We ran DD-PBE0 on r2SCAN geometries on an extra Ga atom in hydrogenated amorphous carbon (a-C:H) with 36% H (mean over cells' lowest sites) (remark: not checked against measurements; the glass is a bond-switching model; charge or spin leaves the guest in some cells) and found that its (0/+) charge transition level above the VBM is 1.35 eV.

When polar orthorhombic (Pca21) ZrO2 with Er on 6.25% of the cation sites and compensating vacancies on 1.56% of the O sites ((001) film at 0% biaxial strain, one quasi-random Zr30Er2O63 cell) is calculated with r2SCAN (remark: not checked against measurements), the unit-cell edge length a is 5.294 Å, the lattice constant b is 5.086 Å and the c-axis lattice constant is 5.124 Å.

We ran r2SCAN on an O atom (bonded to 3 In and 1 Zn; 3.81 Å from the defect) at an O vacancy holding two H (charge +2; as one H on metal and a hydroxyl; the missing O was bonded to 3 In; nearest metals In at 1.8 Å, In at 2.3 Å, In at 2.3 Å, In at 3.2 Å and In at 3.6 Å) in amorphous In-Ga-Zn oxide (In:Ga:Zn = 10:1:1) (remark: such values missed their lab check; a learned potential made the glass) and found that its NQCC C_Q for ¹⁷O is 1.99 MHz and its electric field gradient asymmetry parameter is 0.82.

When a cobalt interstitial (Coᵢ) in anatase TiO₂ (minimum-energy geometry along the jump path) is calculated with r2SCAN (remark: a rival form or path lies close; not checked against measurements), the Ω_rel for q = +3 with EF at the valence-band maximum is 10.3 Å³ and the relaxation volume (charge state +3, electron reservoir at the CBM) is 8.6 Å³.

When an unsupported w-ZnO(10-10) film (P6_3mc, 6 cation layers) (2×1 supercell, 3 H₂O adsorbed on each surface per 34 Å² cell) is calculated with r2SCAN+rVV10 (remark: not checked against measurements), the avg. M–OH bond length (surface OH, bound to 3 cations) is 2.01 Å, the mean net Bader charge of OH bridging 3 cations at the surface is -0.66 e, the mean Bader charge on H₂O at the surface with no bonds to cations is 0.00 e, the mean metal–ligand bond length of surface H₂O species attached to 1 metal centre is 2.02 Å and the average Bader charge of surface H₂O bonded to 1 cation is 0.01 e.

We ran RPBE on the FCC Cu(111)/HCP Ru(0001) heterointerface containing oxygen at an areal density of 14.9 atoms/nm² (bottom layer named first, 13:12 surface-cell coincidence, residual strain ≤ 1.4%, close-packed rows at 16° to those of the preceding crystal) (remark: the same calculation in r2SCAN missed its lab check; an idealized interface; a small or negative work is unsure) and found that its interface-stack work of separation, weakest plane is 0.10 J m-2.

When the gas-phase dissociative ionization e⁻ + BMe2(NEtMe) → BMe(NEtMe) + CH3⁺ + 2 e⁻ is calculated with PBE0-D3(BJ)//ωB97X-D3(BJ) (remark: not checked against measurements), the 0 K thermochemical threshold energy is 14.19 eV.

We ran CCSD(T)//ωB97X-D3(BJ) on the gas-phase dissociative ionization e⁻ + SiF(NMe2) → SiF⁺ + NMe2 + 2 e⁻ (remark: not checked against measurements) and found that its 0 K thermochemical threshold energy is 11.58 eV.

We ran LDA on Pca2₁ ZrO₂ (single-domain (001) epitaxial film at 0% in-plane biaxial strain, 1 ∥ long axis, 3 ∥ polarization defined relative to the fluorite phase) (remark: not checked against measurements) and found that its e33 is -1.78 C m⁻², its e31 is -1.21 C m⁻², its e32 is -1.72 C m⁻², its e15 is -0.19 C m⁻² and its e24 is 0.77 C m⁻².

When the reaction MoOI* → MoO* + I* on Mo(321) is calculated with optB88-vdW//rev-vdW-DF2 (remark: this method puts whole depositions too far uphill), the reaction energy with each species adsorbed separately is -0.04 eV.

When the asymmetric 54.0° grain boundary (-2 -11 8)/(-4 -1 2) (Σ63) in L12 Al3Sc is calculated with r2SCAN, the radius of the largest sphere containing no nuclei is 2.45 Å.

When one NH3 molecule on free-standing graphene with a ten-atom hole (two fused rings) whose 8 rim atoms each carry one H (in its physisorption well) is calculated with r2SCAN+rVV10, the distance between the center of mass and the sheet midplane is 1.83 Å, the COM-to-defect-center distance projected onto the sheet plane is 0.66 Å, the angle between the line from the molecule's N to the mean of its H and the normal that points away from the sheet is 2 degrees, the Bader charge of the molecule is 0.01 e, the closest N(molecule)···H(sheet) contact is 2.59 Å and the closest N(molecule)···C(sheet) contact is 3.42 Å.

When the aqueous cleavage of the Zr-O bond of Zr(OH)3-OZr(OH)3 (a cluster model of ZrO2) by HBr (3 further explicit waters, etchant at 1 mol/L, its parts already together, a path on which the metal first binds the new group) is calculated with ωB97M-V/C-PCM//B3LYP-D4 (remark: this method missed its lab check; includes the metal's uptake of water; the metal may hold too few waters; forms with a further bridge, which can be much lower, were left out), the Gibbs free energy of association of the separated reactants into the reactant complex at 25 °C is -133.0 kJ/mol, the G_rel of the 1st TS (forming Zr–Br bond, 25 °C, zero at separated reactants) is -113.7 kJ/mol, the intermediate free energy referenced to the free reactants (bond not yet broken, entering group other than water bonded to the metal, 25 °C) is -167.9 kJ/mol, the Gibbs free energy of TS2 (Zr–O bond cleavage) relative to the separated reactants at 25 °C is -107.6 kJ/mol and the product-complex free energy at 25 °C, referenced to the free reactants is -123.6 kJ/mol.

We ran a collision-limit estimate on ωB97M-V//PBE0-D3(BJ) on the gas-phase reaction Se(NMe2)2 → Se(NMe2) + NMe2 (remark: not checked against measurements) and found that its log10(k∞,max/s⁻¹) at 200 °C is 0.8, its log10(k∞,max/s⁻¹) at 300 °C is 4.2 and its log10(k∞,max/s⁻¹) at 400 °C is 6.5.

When interstitial O in an amorphous Al₂O₃ stack with W(110) electrodes on both sides and 6.2 extra O per nm² (interface #2, 1.3 Å from the electrode's outermost atomic layer, 8.8×10¹³/cm²) is calculated with LAK (remark: one site in one model; only its sign was checked against measurements), the change in electron barrier height, ΔΦB,n (positive = higher EWF) is 0.07 eV.

We ran rev-vdW-DF2 on gaseous W(C2HF2N)(CO)5 (C2HF2N has SMILES [C-]#[N+]C(F)F) (from the crystal with space group P-1, 2 formula units per primitive cell, hypothetical packing copied from the Cr analogue) and found that its magnitude of the molecular dipole is 2.05 D and its average W–C bond length is 2.055 Å.